Simulation summary

crystal, space group, case, method, N(E) within ~0.4 eV of EF [states/eV per atom]
Cu2PSe4, I-42m, "I substituting for Se, 1 in 20", r²SCAN, 0.634
orthorhombic BaCu2P4, Fddd, -, r²SCAN, 0.146
rhombohedral Ba3MgY3Se8, R-3m, "Te_{Se} (6-fold site), sublattice concentration 1/16", r2SCAN+SOC, 0.216
monoclinic Ti4GeSb7, Pm, "neutral V_{Ti} (site 3 of 4), 24 atoms/cell", r²SCAN, 0.473
tetragonal ScZn2Ge, P4/mmm, "In_{Ge}, sublattice concentration 1/8", r²SCAN, 0.285
monoclinic Sn4SiGe5, Cm, "neutral Si_{Ge} (site 5 of 5), 30 atoms/cell", LDA, 0.070
rhombohedral K4Au7Ge2, R-3m, -, r²SCAN, 0.232
Y6BiO12, R-3, -, r2SCAN+SOC, 0.591
tetragonal Ba2CoAgN, P4/mmm, "Cl_{N}, sublattice concentration 1/6", GGA-PBEsol, 0.505
triclinic Ge3Bi2Te6, P1, -, rVV10, 0.267
hexagonal MgZnAl, P-62m, "Cd_{Mg}, dopant: Cd, 16.7%", BLYP, 0.349
Ni9Sn2Sb, P4/mmm, "Au substituting for Ni (site 4 of 4), 1 in 36", LDA, 0.598